compound, space group, functional, absorption of a small sphere in water (400 to 700 nm) [μm²/μm³], absorption of a small sphere in water (700 to 1350 nm) [μm²/μm³]
ScZrCu2Sn2, No. 156, r2SCAN meta-GGA, 12, 3.8
MoPd9Ag2, No. 123, r2SCAN meta-GGA, 12, 3.2
LaPd2Ga5, No. 71, r2SCAN meta-GGA, 15, 4.6
BiGe4Te5, Immm, r2SCAN+rVV10, 5.9, 1.6
Sc4CoCu2Zn, No. 166, r2SCAN meta-GGA, 21, 9.5
La4RhGa12, Im-3m, r2SCAN meta-GGA, 13, 3.8
Ba2SnGe3, No. 69, r2SCAN meta-GGA, 14, 11
Ag2MgInTe4, No. 82, r2SCAN+rVV10, 6.7, 12
NiPt2Se6, No. 12, r2SCAN+rVV10, 13, 3.6
Ba2AgZn6Al, No. 12, r2SCAN meta-GGA, 19, 4.2
CaLa4Ga5, No. 123, r2SCAN meta-GGA, 16, 3.8
ZrTi7N8, No. 225, r2SCAN meta-GGA, 46, 1.4
EuPt2H6, P4/mmm, r2SCAN meta-GGA, 49, 2.2
Ni5Cu2Ga2, C2/m, r2SCAN meta-GGA, 20, 4.3
La4CoBi, No. 15, r2SCAN meta-GGA, 15, 5.5
Ca4InAl, No. 15, r2SCAN meta-GGA, 36, 4.8